DFT results

| Crystal | Space group | Theory | Density of states within about 0.2 eV of the Fermi level [states/eV per atom] |
|---|---|---|---|
| orthorhombic IrRuSi2 (iridium ruthenium silicide) | Pmn21 | DFT-PBE | 0.319 |